crystal	space group	system	method	remark	result
VNi	I41/amd	(112) surface	r2SCAN meta-GGA	-	γ_surf 2.38 J/m^2
Lu2SI2	R-3m	-	r2SCAN+rVV10	-	shear modulus 14 GPa; E 37 GPa
NbTe3	Cmcm	-	HSE06 hybrid DFT	-	calculated energy band gap 0.00 eV
Dy2PtAl4Si2	I4/mmm	(1 1 4)-oriented surface	r2SCAN meta-GGA	-	work function 4.32 eV
K8NaAg7Bi8Cl40	C2	-	HSEsol	-	net magnetic moment μ 0.00 μB/atom
melilite-type Ca2CoSi2O7	-	(1 0 1)-oriented surface	r2SCAN meta-GGA	-	ionization potential (IP) 4.45 eV
SrV2O5	Pmmn	-	r2SCAN+rVV10	-	me* 3.16 mₑ
Y4CoGa12	Im-3m	interstitial B	r2SCAN meta-GGA	with the framework broken	E_bind (single B interstitial) -1.45 eV
Mn3Co8Si5	Pm-3m	-	r2SCAN meta-GGA	-	compression modulus 238 GPa
SrLa2Cu6	P6/mmm	-	DFT-LDA	-	E_surf for the lowest-energy termination of the most easily formed face 0.76 J/m^2; Φ (lowest-energy face, lowest-energy termination) 2.69 eV
Ba3Bi4	Cmcm	-	r2SCAN+rVV10	-	density 7.54 g/cm^3; signed distance to the hull of all other phases (positive above) 14 meV per atom; atomization energy per atom 3.39 eV/atom; DOS at the Fermi level 0.22 per eV per atom
Ir7MoN16	P1	-	HSE06 hybrid DFT	-	calculated energy band gap 0.19 eV